Computed values

Calculations on the gas-phase dissociation Al(C5Me5)Me → AlMe + C5Me5 with B2GP-PLYP-D3(BJ)//ωB97X-D3(BJ) (remark: not checked against measurements) yield a bond dissociation energy D_0 of 1.92 eV.
Calculations on the gas-phase dissociation SiCl3(NHMe) → SiCl3 + NHMe with B2GP-PLYP-D3(BJ)//ωB97X-D3(BJ) (remark: not checked against measurements) yield a bond dissociation energy D_0 of 4.41 eV.
With PBE0-D3(BJ)//ωB97X-D3(BJ), we obtain for the gas-phase dissociation RuCp → Ru + Cp (remark: not checked against measurements; an atom's spin-orbit lowering may be too small) a bond dissociation energy D_0 of 3.08 eV.
Calculations on the gas-phase dissociation InMe2Br → InMeBr + CH3 with ωB97M-V//ωB97X-D3(BJ) (remark: not checked against measurements) yield a bond dissociation energy D_0 of 2.68 eV.
Calculations on the gas-phase dissociation SnHEt → SnH + C2H5 with PBE0-D3(BJ)//ωB97X-D3(BJ) (remark: not checked against measurements) yield a bond dissociation energy D_0 of 2.04 eV.
Calculations on the gas-phase dissociation BCl2(StBu) → BCl2 + StBu with PBE0-D3(BJ)//ωB97X-D3(BJ) (remark: not checked against measurements) yield a bond dissociation energy D_0 of 4.33 eV.
Calculations on gas-phase ScOF fragmenting into ScF and atomic oxygen with CCSD(T)//ωB97X-D3(BJ) (remark: not checked against measurements) yield a bond dissociation energy D_0 of 6.66 eV.
With r2SCAN-D4//ωB97X-D3(BJ), we obtain for the gas-phase dissociation MoO2EtCl → MoO2Et + Cl (remark: not checked against measurements) a bond dissociation energy D_0 of 4.41 eV.